First-principles data

| Formula | Case | Functional | Remark | Harmonic wavenumber (intensity-weighted mean) [cm-1] |
|---|---|---|---|---|
| otherwise H-covered Si(001)-2×1 | band of the rock of CH3 bonded to Si (mixed with the wag of SiH2 bonded to C and Ge; the higher in wavenumber of 2 such; 2 modes per cell) at the reacting site after the step SiH3CH3(g) → SiH2CH3* + H* (at the two atoms of one dimer (bare Ge and bare Ge)), 2.4 nm² cell | rev-vdW-DF2 | the product may have lower forms | 838 |
| α-cristobalite SiO2(101) surface with 4.9 NH2/nm² | band of the antisymmetric N-H stretch of weakly hydrogen-bonded NH2 bonded to Si (7 modes per cell) at the reacting site before the step N-H* + HfCl4 → N-HfCl3* + HCl, lateral cell size 1.6 nm² | rev-vdW-DF2 | such values missed their lab check in r2SCAN+rVV10; one of several forms of this termination | 3484 |